Computed values

formula & case & functional & remark & result \\
\hline
gas-phase dissociative electron attachment e⁻ + (SiMe2OMe)2O → CH3Si(O)(CH3)OSi(CH3)2OCH3⁻ + CH3 & parent molecule: 1,3-dimethoxytetramethyldisiloxane & B2GP-PLYP-D3(BJ)//ωB97X-D3(BJ) & not checked against measurements & thermodynamic energy threshold E$_{thr}$ at 0 K 0.52 eV \\
hydroxylated (-111) surface of monoclinic HfO$_2$ with 2.3 terminal and 2.3 bridging OH groups per nm² & surface Hf atom (bonded to 6 O, and to O of the adsorbate; 1.8 Å below the adsorbate-free surface's top heavy atom) beside intact adsorbed H2O2, areal coverage of 0.76 per square nanometer & HSE06 ΔSCF on r2SCAN+rVV10 geometries & its lab check passed, but had no case like this; its calibration, in a metal, may not carry over; less sure for a transition metal in a compound & binding energy E$_b$ of the hafnium 4f7/2 level with respect to the vacuum level of the surface without adsorbates (calibrated to one measured line) 21.44 eV \\
gaseous C2H6 & name: ethane & r2SCAN-D4//ωB97X-D3(BJ) & - & first adiabatic ionization energy 11.11 eV \\
alpha-quartz SiO$_2$ & $\mathrm{P_{O}}$, overall spin moment 1 μB when the defect charge is +4, 0 μB when it is +3, metastable arrangement when it is +3 & r2SCAN & it has rearranged away from the named sites; one charge is never the lowest (negative U); a lower electronic state was found; an unsure charge correction & mass-weighted displacement ΔQ between charge states +4 and +3 2.64 amu^½ Å; largest shift in atomic position between the relaxed +4 and +3 charge states 0.27 Å \\
PH$_3$ on Si$_{0.5}$Ge$_{0.5}$(100) with Si–OH and Ge–H on every dimer, arranged on alternate sides of the row & not dissociated, surface concentration 0.82E14 cm-2 & r2SCAN+rVV10 & not checked against measurements; one random arrangement of the alloy & adsorption energy (negative if bound) -0.33 eV \\
B- and P-doped silica glass with B:P:Si = 3:2:14 (simulated as Si$_{28}$B$_6$P$_4$O$_{75}$) & reaction Si-O + H2 → Si-H + H-O of one molecule with one Si-O bond, at one 1.62 Å bond picked for a low product, with the attacked Si bonded to 4 O, and the leaving O to 1 B and 1 Si at an angle of 121° to the bond, before the molecule comes & r2SCAN+rVV10 & the glass is a bond-switching model & q$_{Bader}$(attacked Si) 3.26 e; Bader charge on the leaving O atom -1.61 e \\
NiSi(010) (bare, space group Pnma, shortest axis b) & full inhibitor layer of butanethiol (bound by BuSH → C4H9S* + H*), 4.4 molecules per nm² in a 1.13 nm² surface cell & r2SCAN+rVV10 & the slab has a lower form & largest gap diameter with the least tightly bound molecule missing 1.0 Å; van der Waals surface coverage 0.97; diameter of the largest pinhole in the layer 0.8 Å; average height of each molecule's highest atom above the surface 7.1 Å \\
first intermediate on the aqueous Si–N cleavage pathway for H$_3$PO$_4$-assisted water attack on the silicon nitride cluster Si(NHSiH$_3$)$_2$(OH)-NHSiH$_3$ & 3 further explicit waters, etchant at 1 mol/L, associative path; at this point: adduct & B3LYP-D4/C-PCM & - & Si–N(leaving group) distance 2.052 Å \\